When gallium oxide (C2/m, #12) (β-gallia-type structure, axes b < c < a, β = 104°, in compression along [010], other stresses relaxed) is calculated with r2SCAN, the distance between the Ga-O neighbours that the load stretches most (at 0% compressive strain) is 2.016 Å, the distance between the Ga-O neighbours that the load stretches most (at 0.8% compressive strain) is 2.025 Å, the distance between the Ga-O neighbours that the load stretches most (at 2% compressive strain) is 2.037 Å, the distance between the Ga-O neighbours that the load stretches most (at 4% compressive strain) is 2.056 Å, the distance between the Ga-O neighbours that the load stretches most (at 6% compressive strain) is 2.078 Å and the distance between the Ga-O neighbours that the load stretches most (at 8% compressive strain) is 2.104 Å.